amorphous Si3N4 with 4.3 NH2 and 4.3 NH per nm², butylamine adsorbed, 1.16 nm² cell, gas at 10 Pa by transition-state theory on HSE06-D3(BJ)//r2SCAN+rVV10 (remark: not checked against measurements; one patch of a glass that a learned potential made; the slab has a lower form) → lg θeq for molecular adsorption at 250 °C, with no reactions considered -6.5